Simulation summary

Ag<sub>3</sub>Ba<sub>4</sub>Pb<sub>4</sub>Zn (Imm2, orthorhombic)
functional: r²SCAN
density of states N(E) averaged over approximately E<sub>F</sub> ± 0.4 eV: 0.788 states/eV per atom

Al<sub>3</sub>BaCu<sub>2</sub> (P6/mmm, hexagonal), substitutional Li impurity at the Cu site (LiCu), 1 in 12
functional: HSE06
density of states N(E) averaged over approximately E<sub>F</sub> ± 0.4 eV: 0.292 states/eV per atom

AuCuY2Mg3 (Amm2)
functional: HISS+SOC
density of states N(E) averaged over approximately E<sub>F</sub> ± 0.4 eV: 0.440 states/eV per atom
E<sub>mix</sub> (ref. Mg<sub>3</sub>Y<sub>2</sub>Cu<sub>2</sub> and Mg<sub>3</sub>Y<sub>2</sub>Au<sub>2</sub>, both Cmmm): -11.74 meV/atom

CuAu-type IrNb, substitutional Ta impurity at the Ir site (TaIr), 1 in 16
functional: SOGGA
density of states N(E) averaged over approximately E<sub>F</sub> ± 0.4 eV: 0.739 states/eV per atom

WSnS3Te (Imm2)
functional: MVS
density of states N(E) averaged over approximately E<sub>F</sub> ± 0.4 eV: 0.334 states/eV per atom

FeNb<sub>5</sub> (P4/mmm, tetragonal)
functional: MS0
density of states N(E) averaged over approximately E<sub>F</sub> ± 0.4 eV: 1.004 states/eV per atom
spin polarization around the Fermi energy: 8.37 %
largest atomic spin magnetic moment: 1.569 Bohr magnetons

IrMgPtSc (P4mm, tetragonal)
functional: PBEsol
density of states N(E) averaged over approximately E<sub>F</sub> ± 0.4 eV: 0.261 states/eV per atom

Sn3Ge7Si2 (P3m1), Sb substituting for Sn (next to 1 Ge and 3 Sn), 1 in 9
functional: PBEsol
density of states N(E) averaged over approximately E<sub>F</sub> ± 0.4 eV: 0.226 states/eV per atom